DFT results

With r2SCAN+rVV10, we obtain for PdIn10S10 in Pbam a centroid of the occupied S 3p PDOS (E_VBM = 0) of -2.66 eV.
Calculations on CsTlFe2I8 in P-3 with r2SCAN+U+rVV10 yield a centroid of the occupied Fe 3d PDOS (E_VBM = 0) of -5.55 eV, an occupation n_5p per I atom of 5.4 and a centroid of the occupied I 5p PDOS (E_VBM = 0) of -1.56 eV.
Calculations on ThH2I2 in R-3m with r2SCAN+rVV10 yield a centroid of the occupied I 5p PDOS (E_VBM = 0) of -1.56 eV.
With r2SCAN+rVV10, we obtain for K4La3BiS8 in R-3m a centroid of the occupied Bi 6s PDOS (E_VBM = 0) of -9.31 eV, an occupation n_6p per Bi atom of 2.1, an occupation n_3p per S atom of 4.9 and a centroid of the occupied S 3p PDOS (E_VBM = 0) of -1.15 eV.
With r2SCAN+rVV10, we obtain for ZrSnTe3 in Pnma a centroid of the occupied Te 5s PDOS (E_VBM = 0) of -11.09 eV, an occupation n_5p per Te atom of 4.4 and a centroid of the occupied Te 5p PDOS (E_VBM = 0) of -2.54 eV.
Calculations on LiAgGaBr5 in C2/c with r2SCAN+rVV10 yield a centroid of the occupied Br 4p PDOS (E_VBM = 0) of -1.98 eV.
With r2SCAN+rVV10, we obtain for SrLaAuSe3 in Cmcm a centroid of the occupied Se 4p PDOS (E_VBM = 0) of -2.32 eV.
With r2SCAN+rVV10, we obtain for Rb5PaSe5 in C2/m a centroid of the occupied Se 4p PDOS (E_VBM = 0) of -1.02 eV.
Calculations on Ba3YbInS6 in R-3c with r2SCAN+rVV10 yield a centroid of the occupied In 5s PDOS (E_VBM = 0) of -6.06 eV, an occupation n_5p per In atom of 1.7, an occupation n_3p per S atom of 5.1 and a centroid of the occupied S 3p PDOS (E_VBM = 0) of -1.46 eV.
With r2SCAN+U+rVV10, we obtain for K2TlCrI6 in R-3 a centroid of the occupied Cr 3d PDOS (E_VBM = 0) of -2.40 eV, an occupation n_5p per I atom of 5.4 and a centroid of the occupied I 5p PDOS (E_VBM = 0) of -1.58 eV.
With r²SCAN, we obtain for LaVSe3 in Pnma a centroid of the occupied Se 4p PDOS (E_VBM = 0) of -3.02 eV.
With r2SCAN+rVV10, we obtain for chalcopyrite-type ZnSnSb2 a centroid of the occupied Sb 5s PDOS (E_VBM = 0) of -9.55 eV, an occupation n_5p per Sb atom of 3.8 and a centroid of the occupied Sb 5p PDOS (E_VBM = 0) of -2.81 eV.
With r2SCAN+rVV10, we obtain for CsTlGa2Cl8 in R-3 a centroid of the occupied Ga 4s PDOS (E_VBM = 0) of -7.77 eV, an occupation n_4p per Ga atom of 1.5, an occupation n_3p per Cl atom of 5.4 and a centroid of the occupied Cl 3p PDOS (E_VBM = 0) of -1.55 eV.
Calculations on Tl2HgSnBr4 in C2/m with r2SCAN+rVV10 yield a centroid of the occupied Sn 5s PDOS (E_VBM = 0) of -5.10 eV, an occupation n_5p per Sn atom of 1.4, an occupation n_4p per Br atom of 5.4 and a centroid of the occupied Br 4p PDOS (E_VBM = 0) of -2.38 eV.
Calculations on AgGaTe3 in C2/c with r2SCAN+rVV10 yield a centroid of the occupied Te 5s PDOS (E_VBM = 0) of -11.52 eV, an occupation n_5p per Te atom of 4.2 and a centroid of the occupied Te 5p PDOS (E_VBM = 0) of -3.20 eV.
Calculations on Mn2HfTe4 in C2/m with r2SCAN+rVV10 yield a centroid of the occupied Te 5p PDOS (E_VBM = 0) of -2.95 eV.